| formula | symmetry | case | method | result |
|---|---|---|---|---|
| InHf4N3 | P63/mmc | - | r²SCAN | magnetic moment 0.00 μB/atom |
| ErCoGe₂ | Cmcm | (131) facet | RPBE | adsorption energy of H by RPBE -0.26 eV |
| ScZr2Co | Pnma | (001) surface, no spin | r²SCAN | surface energy 1.77 J/m2 |
| Bi₂(SeO₄)(TeO₃)₂ | C2/c | - | r²SCAN | calculated band gap 3.98 eV |
| Co(C₅H₃ON₄)(N₃)·H₂O | P2₁/c | scheme: MBD-FI, parts: layers | HSE06+TS (on r2SCAN+rVV10's structures) | exfoliation energy in HSE06+TS 32.3 meV/Å² |
| YAl3N4 | Cm | - | G0W0@r2SCAN (with r2SCAN's spin-orbit coupling added) | calculated least direct gap by G0W0 with spin-orbit coupling 4.69 eV; calculated excess of the least direct gap over the band gap by G0W0 with spin-orbit coupling 0.59 eV |
| CoRh2O4 | Fd-3m | (111) surface, slab: large | RPBE | adsorption energy of OH by RPBE -0.33 eV |
| Ta₁₁InSi₂₄ | C2 | - | r²SCAN | shear modulus 124 GPa; Young's modulus 304 GPa |